Calculated properties

Within MACE-MPA-0 (machine-learned potential), ZrNbC2 (Pmmn) is found to have an E_form of -0.73 eV per atom.
Within DFT-PBEsol, Hf3Si3N8 (R3) (remark: doubtful: it includes the strain energy of another functional's geometry) is found to have an E_form of -1.46 eV per atom.